crystal	symmetry	functional	remark	result
Sr2AgCuAs2	P-6m2	r²SCAN0	-	calculated VBM–CBM gap 1.54 eV
V₂In	No. 139	PET-MAD-S 1.6 (machine-learned potential)	-	cell volume per atom 15.8 Å³/atom
Tl2PdHgCl6	C2/m	r2SCAN meta-GGA	without LO-TO splitting	highest phonon wavenumber at q = 0 (without LO–TO splitting) 354 cm^-1
NaCl-type chromium monocarbide	-	mBEEF	-	net magnetic moment μ 0.96 Bohr magnetons per atom
Ga4Al3NSb6	R3m	HSE06 hybrid DFT	-	ΔH_f -0.08 eV atom⁻¹
ordered HgS₀.₈Te₀.₂	No. 82	Stillinger-Weber (force field)	-	lowest ω_opt(Γ) (< 0 if imaginary) 64.16 cm^-1
EuZn	No. 123	DFT (PBEsol)	-	net magnetic moment μ 0.00 Bohr magnetons per atom
ZrSi₃CGe₃	No. 38	DFT (PBEsol)	-	cell volume per atom 16.2 Å³/atom
CuTlSe₂	No. 122	DFT (PBEsol)	-	stiffness matrix element C44 27.26 GPa; maximum zone-centre vibrational frequency of the computational cell 202.9 cm^-1; Poisson's ratio from the Hill-averaged bulk and shear moduli 0.350; v_L (polycrystal) 3.408 km/s; transverse acoustic velocity v_T in polycrystalline form 1.639 km/s; Debye temperature from elastic constants 187.2 K
Nb₆Pt₃CuNi₂	No. 12	PET-OMat-S (machine-learned potential)	-	ΔH_f -0.36 eV atom⁻¹
CGe₂Si₂	No. 160	r²SCAN+rVV10	-	ΔH_f 0.39 eV atom⁻¹
ordered HgSe₀.₄Te₀.₆	No. 160	Stillinger-Weber (force field)	-	cell volume per atom 31.4 Å³/atom